Computed values

Formula  System  Method  Remark  In 3d XPS binding energy shift vs. the mean over In atoms in the defect-free film [eV]
glassy InGaZnO₄  In atom (neighbours O at 2.01, 2.10 and 2.15 Å; H at 1.78 Å; nearest metal Ga at 3.17 Å; 1.78 Å from the defect) at an O vacancy holding two H (charge 0; as two H on metals; the missing O was bonded to 3 In and 1 Zn; nearest metals In at 2.1 Å, In at 2.3 Å, Zn at 2.3 Å, In at 2.4 Å and Zn at 2.9 Å)  r²SCAN ΔSCF  not checked against measurements; a learned potential made the glass; includes a lasting rearrangement of the glass  0.13